Task: estimate the mBEEF result for Hg2SeTe [Pmn21].
Answer: mean atomic volume 32.1 Å^3/atom